Calculated properties

AgCl6Tc [C2/c] was studied in r2SCAN+rVV10, where its E_form equals -0.86 eV/atom.
Within DFT (r2SCAN), GeSiTiV2 [I4/mmm] is found to have an E_form of -0.52 eV/atom.
Within DFT (PBE), cubic ClNaO3 is found to have an E_form of -0.66 eV/atom. Measurements on it find a formation enthalpy of -0.725 eV/atom (291 K).
Lu2O4Sr [Cmcm] was studied in r2SCANh, where its E_form equals -3.61 eV/atom.
Within DFT (r2SCAN), Ge2MnNdPd [I-4m2] is found to have an E_form of -0.78 eV/atom.
B4BeZr [Cmmm] was studied in DFT (r2SCAN), where its E_form equals -0.52 eV/atom.
Within DFT (r2SCAN), AsMn3 [Cmcm] is found to have an E_form of -0.28 eV/atom.
GaMoO3 [R3c] was studied in r2SCAN+U, where its E_form equals -1.99 eV/atom.